Simulation summary

| Compound | System | Method | Remark | Energy with respect to the bulk monoclinic (P21/c) phase and isolated H<sub>2</sub>O at 0 K [meV per cation] |
|---|---|---|---|---|
| slab model of the monoclinic HfO<sub>2</sub> (101) surface (P21/c, free-standing, 8 cation layers) | each surface carrying 3 added H<sub>2</sub>O per 41 Å² | LDA on r²SCAN+rVV10 geometries | not checked against measurements | -74.5 |